DFT results

amorphous InGaZnO4 of low density (5.24 g/cm³), O atom (neighbours Zn at 1.94 Å (which has 4 O), In at 2.09 Å (5 O), Zn at 2.10 Å (4 O), In at 2.23 Å (5 O); 2.66 Å from the defect) at interstitial H (charge 0; as H on metal; nearest metals Zn at 1.8 Å, Ga at 3.1 Å, Zn at 3.2 Å, In at 3.2 Å and In at 3.3 Å) by LAK on r²SCAN geometries (remark: a learned potential made the glass; this form is never the stable one in HSE06) => net s spin on the atom (in its PAW sphere) 0.002 electrons, net p spin on the atom (in its PAW sphere) 0.047 electrons
benzaldehyde adsorbed on amorphous SiO2 with 4.1 OH per nm², undissociated, 0.69 molecules/nm² by r²SCAN+rVV10 (remark: one small patch, and a learned potential made the glass; the surface is metastable, as it has a lower form; at best metastable, as a reacted form is lower in r2SCAN+rVV10) => net Bader charge on the adsorbate 0.08 e, vacuum level shift on adsorption 0.10 eV
amorphous In-Ga-Zn oxide (In:Ga:Zn = 1:2:1), In atom (bonded to 5 O and 1 H; to 5 O without the defect; 1.84 Å from the defect) at an O vacancy holding one H (charge +1; as H on metal; the missing O was bonded to 1 In and 2 Ga; nearest metals Ga at 1.8 Å, In at 1.9 Å, Ga at 2.2 Å, Ga at 3.6 Å and Ga at 3.7 Å) by DFT (r2SCAN) (remark: not checked against measurements; a learned potential made the glass; includes a lasting rearrangement of the glass; without the cell's charged background, about 0.2 eV higher per unit of positive charge; with the core hole its sign may differ) => initial-state In 1s binding-energy shift (relative to its element's mean in the defect-free film) 0.06 eV, initial-state In 1s binding-energy shift (relative to the same atom without the defect) 0.01 eV
(2×2) phase of fcc-site O on Ir(111) at 1/4 ML coverage, C atom (in C4F5; bonded to 2 F and C, and to Ir of the surface) of reacted hexafluorobutadiene (split into F (on Ir) and C4F5 (on Ir and O)), adsorption density 0.98 nm⁻² by r²SCAN on r²SCAN+rVV10 geometries (remark: other products may be lower) => Bader charge of C (ground state) 1.04 e, Bader charge of C (with the core hole, counting its charge) 0.23 e, adsorbate's gain of Bader electrons with the core hole (which overstates the charge transfer) 0.91